Computed values

Crystal; Symmetry; Case; Theory; Remark; Result
alpha-Al2O3; R-3c; nitrogen–copper defect pair (N_O–Cu_i), charge -1, spin 1/2, about C1 symmetry, nucleus: O with 3 Al at 1.82 to 1.88 Å and 1 Cu at 2.01 Å, 2.53 Å from the atom with the most spin; r2SCAN on HSE06 geometries; "this charge is never the stable one; in a test radical the isotropic part was over 25% off the all-electron value"; "isotropic ¹⁷O hyperfine constant A_iso -169 MHz; anisotropic ¹⁷O hyperfine coupling constant b (A∥ = a + 2b) -18.4 MHz"
monoclinic ZrO2; P21/c; cobalt atom occupying a zirconium lattice site (Co_Zr), charge -1, spin 2, about C1 symmetry, nucleus: O with 1 Co at 2.11 Å and 3 Zr at 2.15 to 2.27 Å, 2.11 Å from the atom with the most spin; DD-PBE0 on HSE06 geometries; -; "isotropic ¹⁷O hyperfine constant A_iso -10.8 MHz; anisotropic ¹⁷O hyperfine coupling constant b (A∥ = a + 2b) -3.89 MHz; ¹⁷O quadrupolar coupling constant CQ -1.59 MHz; net unpaired spin inside the atomic Voronoi polyhedron 0.104 electrons"
monoclinic Ga2O3; -; cadmium atom occupying a gallium lattice site (Cd_Ga), charge +1, spin 1, on the Ga site with 6 O at a mean 2.00 Å, about Cs symmetry, nucleus: O with 3 Ga at 1.88 to 2.04 Å and 1 Cd at 2.20 Å, 2.78 Å from the atom with the most spin, mean of 2 alike; DD-PBE0 on HSE06 geometries; -; "isotropic ¹⁷O hyperfine constant A_iso -9.12 MHz; anisotropic ¹⁷O hyperfine coupling constant b (A∥ = a + 2b) -8.63 MHz; ¹⁷O quadrupolar coupling constant CQ -2.14 MHz; net unpaired spin inside the atomic Voronoi polyhedron 0.098 electrons"
monoclinic HfO2; -; scandium–copper defect pair (Sc_Hf–Cu_i), charge +1, spin 1/2, about C1 symmetry, nucleus: O with 1 Cu at 1.93 Å and 3 Hf at 2.15 to 2.21 Å, 1.93 Å from the atom with the most spin; r2SCAN on HSE06 geometries; in a test radical the isotropic part was over 25% off the all-electron value; "isotropic ¹⁷O hyperfine constant A_iso -44.0 MHz; anisotropic ¹⁷O hyperfine coupling constant b (A∥ = a + 2b) -17.7 MHz"
ordered Hf0.5Zr0.5O2; Pc; chromium atom occupying a hafnium lattice site (Cr_Hf), polar orthorhombic phase, Hf and Zr in alternate (001) planes, charge +1, spin 1/2, about C1 symmetry, nucleus: O with 1 Cr at 1.86 Å and 2 Zr at 2.10 to 2.21 Å, 1.86 Å from the atom with the most spin; PBEsol on HSE06 geometries; may be spin-contaminated; "isotropic ¹⁷O hyperfine constant A_iso 0.92 MHz; anisotropic ¹⁷O hyperfine coupling constant b (A∥ = a + 2b) -9.94 MHz; ¹⁷O quadrupolar coupling constant CQ -4.13 MHz; net unpaired spin inside the atomic Voronoi polyhedron 0.048 electrons"
quartz (SiO2); P3221; lead atom occupying a silicon lattice site (Pb_Si), charge -1, spin 1/2, about C1 symmetry, nucleus: O with 1 Si at 1.59 Å and 1 Pb at 2.18 Å, 2.18 Å from the atom with the most spin; HSE06; -; "isotropic ¹⁷O hyperfine constant A_iso -113 MHz; anisotropic ¹⁷O hyperfine coupling constant b (A∥ = a + 2b) -42.0 MHz; ¹⁷O quadrupolar coupling constant CQ 4.44 MHz; asymmetry of the EFG tensor 0.70; net unpaired spin inside the atomic Voronoi polyhedron 0.249 electrons; atomic s spin population ρs (PAW sphere) 0.014 electrons"
wurtzite ZnO; P63mc; Na on Zn's site next to a vacancy of O, charge 0, spin 1/2, about Cs symmetry, nucleus: O with 4 Zn at 1.94 to 2.00 Å, 1.94 Å from the atom with the most spin, mean of 2 alike; DD-PBE0 on HSE06 geometries; this charge is never the stable one; "isotropic ¹⁷O hyperfine constant A_iso -17.8 MHz; anisotropic ¹⁷O hyperfine coupling constant b (A∥ = a + 2b) -3.53 MHz; ¹⁷O quadrupolar coupling constant CQ -0.98 MHz; net unpaired spin inside the atomic Voronoi polyhedron 0.024 electrons"
periclase (MgO); -; boron–titanium defect pair (B_Mg–Ti_Mg), charge +2, spin 1/2, about C1 symmetry, nucleus: O with 5 Mg at 2.09 to 2.16 Å and 1 Ti at 2.10 Å, 2.1 Å from the atom with the most spin; PBEsol on HSE06 geometries; -; "isotropic ¹⁷O hyperfine constant A_iso 1.83 MHz; anisotropic ¹⁷O hyperfine coupling constant b (A∥ = a + 2b) -3.98 MHz; ¹⁷O quadrupolar coupling constant CQ 0.56 MHz; net unpaired spin inside the atomic Voronoi polyhedron 0.031 electrons"